First-principles data

[GGA-PBEsol] AsN4PSr (Cc): formation energy per atom = -0.5 eV per atom
[GGA-PBEsol] MgCd4S2Se3 (R3m), -1.5% uniaxial strain along [0001] (remark: without LO-TO splitting): highest Γ-point phonon frequency = 313 cm-1